{"formula": "PdPtTe₂O₆", "sg": "#2", "xc": "HSE06", "remark": "doubtful: it includes the strain energy of another functional's geometry", "energy of mixing from PdTeO3 and PtTeO3 in the P21/m structure [meV/atom]": -0.966}